Computed values

orthorhombic SnGe₃O₈ (No. 71), uniaxially strained by +1.2% along [010] by PBE+D3 => electron effective mass 0.20 m₀